Computed values

Crystal & System & Method & Remark & Shift of the onset of the O K-edge absorption (relative to the same atom without the defect) [eV] & Shift of the centroid of the O K-edge absorption (relative to the same atom without the defect) [eV] \\
\hline
low-density a-InGaZnO$_{4}$ (ρ = 5.53 g/cm³) & O atom (neighbours Ga at 1.84 Å (which has 3 O), Zn at 1.95 Å (4 O), In at 2.16 Å (6 O); 3.06 Å from the defect) at an O vacancy (charge 0; the missing O was bonded to 1 In, 2 Ga and 1 Zn; nearest metals Ga at 1.7 Å, Zn at 1.8 Å, In at 2.4 Å, Ga at 2.5 Å and Ga at 3.4 Å) & r²SCAN with a full core hole & such values missed their lab check; a learned potential made the glass & -0.42 & 0.31 \\